Crystal & Case & Theory & Remark & Result \\
\hline
gas-phase ion-pair formation e⁻ + iBu → Me2C=CH2⁺ + H⁻ + e⁻ & parent molecule: isobutyl radical & ωB97M-V//ωB97X-D3(BJ) & not checked against measurements & thermochemical threshold energy at 0 K 9.41 eV \\
gas-phase reaction GaMe3 + H2S → GaMe2(SH) + CH4 & - & transition-state theory on CCSD(T)//PBE0-D3(BJ) & not checked against measurements; the barrier from the reactants' complex may be much higher & log10 of the rate per molecule in s⁻¹ under 100 Pa of the co-reactant (200 °C) -3.4; log10 of the rate per molecule in s⁻¹ under 100 Pa of the co-reactant (300 °C) -2.3; log10 of the rate per molecule in s⁻¹ under 100 Pa of the co-reactant (400 °C) -1.5 \\
ZnEt2 adsorbed on Ru(0001), with a full layer of H in fcc hollows & coverage 0.63 per nm², intact & rev-vdW-DF2 & not checked against measurements & adsorption energy (negative if bound) -0.51 eV \\
adsorbed BH$_2$F on Mo(321) & - & RPBE//rev-vdW-DF2 & the same calculation in rev-vdW-DF2 missed its lab check & adsorption energy (negative if bound) -1.39 eV; formation energy (against BH3(g), HF(g) and H2(g)) -2.70 eV \\
rearranged form of bare monoclinic HfO2(001), after replacing 2.8 O per nm² by S & 1.05 nm² cell & r²SCAN+rVV10 & - & highest occupied level of the slab's upper half (relative to vacuum) -7.22 eV; lowest unoccupied level of the slab's upper half (relative to vacuum) -3.84 eV \\
OH-terminated α-cristobalite SiO$_2$(101), 4.9 single SiOH/nm² & reaction Al-O-H* + Hf(NMe2)4 → Al-O-Hf(NMe2)3* + HNMe2 (next cycle's ligand exchange; following O-H* + AlMe3 → O-AlMe2* + CH4 and then O-AlMe2* + H2O → O-AlMe(OH)* + CH4 and then O-AlMe(OH)* + H2O → O-Al(OH)2* + CH4; the grafted Al is bonded to one O and one OH of the surface), 1.63 nm² cell & r²SCAN+rVV10 & this method missed its lab check on barriers; a barrierless path may exist; a higher saddle may lie on the way; a lower path may exist; other bonds change too & activation barrier (from the adsorbed state) 0.65 eV; transition-state energy (relative to the separated reactants) -1.49 eV; reverse barrier (from the adsorbed products) 0.83 eV; overall barrier (largest rise from any state to a later one, desorption included) 1.62 eV \\
a-InGaZnO$_4$ (cooling rate 3 K/ps) & Zn atom (neighbours O at 1.95, 1.98, 1.98 and 1.99 Å; H at 1.94 Å; nearest metal Ga at 2.95 Å; 1.94 Å from the defect) at interstitial H (charge 0; as H on metal; nearest metals Zn at 1.8 Å, Zn at 1.9 Å, Ga at 2.5 Å, Zn at 2.8 Å and Ga at 3.2 Å) & LAK on r²SCAN geometries & a learned potential made the glass; the structure isn't a minimum in HSE06; the isotropic part lacks core polarization; this form is never the stable one in HSE06 & isotropic ⁶⁷Zn hyperfine coupling -27.2 MHz; principal ⁶⁷Zn hyperfine value (smallest in size) -12.9 MHz; principal ⁶⁷Zn hyperfine value (middle in size) -30.2 MHz; principal ⁶⁷Zn hyperfine value (largest in size) -38.4 MHz \\
amorphous Al$_2$O$_3$ with 7.2 OH per 100 Å² of surface & reaction O-H* + SiHCl3 → O-SiHCl2* + HCl, 1.11 nm² cell, gas at 10 Pa & transition-state theory on optB88-vdW//r²SCAN+rVV10 & r2SCAN+rVV10 missed its lab check on sticking probabilities; one patch of a glass that a learned potential made; other bonds change too; the slab has a lower form & log10 of the reverse rate constant in s⁻¹ (250 °C) 5.1; log10 of the reaction probability per collision (250 °C) 0.0 \\